crystal  case  functional  remark  absolute vacuum-level difference between the two surfaces [eV]
isolated HfO2(100) slab of 8 cation layers cleaved from the bulk polar orthorhombic Pmn21 phase  indexed on a 3.4 × 5.1 × 3.8 Å cell, with 2 H2O taken up on each face per 39 Å² cell  LDA on r2SCAN+rVV10 geometries  not checked against measurements; sensitive to the arrangement of H  0.01
slab model of the tetragonal Hf0.5Zr0.5O2 (101) surface (P42/nmc, free-standing, 5 cation layers)  indexed on a 3.6 × 3.6 × 5.2 Å cell, Hf and Zr in alternate planes, with 3 H2O taken up on each face per 45 Å² cell  PBEsol on r2SCAN+rVV10 geometries  not checked against measurements; it may have no barrier to the lower form; sensitive to the arrangement of H; only metastable  0.06